DFT results

Q: What does RPBE give for B diffusion in bulk fcc Ir (remark: the same calculation in r2SCAN missed its lab check)?
A: The diffusion barrier of interstitial B is 2.26 eV.